First-principles data

crystal, symmetry, case, method, remark, IP [eV], experiment
WS2 (tungsten disulphide), -, sheet, HSE06@PBE, -, 5.96, -
Zn3S2Se, Imm2, "(100) surface, 3.9 Å film", PBEsol, -, 5.98, -
AlCl4Cr3O4, -, "neutral Cr vacancy (V(Cr)) (6-fold site) in a sheet, cell size N_atoms = 24", PBEsol, doubtful, 6.11, -
stishovite (silicon dioxide), P4_2/mnm, "(110) slab, film 8.9 angstroms in thickness", PBEsol, -, 7.75, SiO2 (amorphous): ionisation energy 9.4 eV
(100)-oriented theta-aluminium oxide surface, -, film 22.9 angstroms in thickness, WC, -, 6.90, -
BiSbSe2Te, R3m, "sheet, 3 layers", PBE+D3, -, 5.39, -
(010)-oriented CdHgTe3Zn surface, Imm2, film 4.6 angstroms in thickness, PBE, -, 5.22, -
(100)-oriented Ag3CsS2 surface, C2/m, film 7.3 angstroms in thickness, LDA, -, 4.27, -